Simulation summary

rev-vdW-DF2 run on bare Ti(0001), ordered monolayer of the phosphonic acid C4H11O3P (R-PO(OH)2 → RPO3H* + ½ H2, R = butyl), 3.37 molecules per nm², 1 per cell (remark: r2SCAN+rVV10's magnetism here may be an artefact; a packing that reacted further is lower, so the layer may not last; without spin, though the layer may be magnetic) finished: number of gauche bonds in the tails = 0 per cell, mean number of bonds to the surface = 4 per molecule, mean bond length from the molecule's O to the surface's Ti = 2.20 Å
DFT (LDA) run on polar orthorhombic (Pca21) ZrO2 with Al on 6.25% of the cation sites and compensating vacancies on 1.56% of the O sites, with the dopants filling adjacent cation planes in turn, normal to the polar phase's c axis, stress-free, Zr30Al2O63 cell (remark: not checked against measurements) finished: mean optical permittivity = 5.36
RPBE//rev-vdW-DF2 run on reaction 3 Mo((CH3)3CN)2(N(CH3)2)2(g) + SiHCl3(g) → Mo3Si(s) + 6 CH3C(CH2)CH3(g) + 6 CH3NCH2(g) + 5 H2(g) + 3 N2(g) + 3 HCl(g) (remark: this method missed its lab check, putting depositions too far uphill) finished: electronic reaction energy = 8.74 eV, reaction free energy with each gas at 1 bar (200 °C) = -6.91 eV, reaction free energy with each gas at 1 bar (300 °C) = -9.69 eV, reaction free energy with each gas at 1 bar (400 °C) = -12.48 eV
r2SCAN+rVV10//rev-vdW-DF2 run on chlorine loss from adsorbed SiBr₃Cl (SiBr₃Cl* → SiBr₃* + Cl*) on the Mo/Si-terminated (110) slab of tetragonal MoSi₂ (remark: not checked against measurements) finished: reaction energy (each species adsorbed separately) = -0.43 eV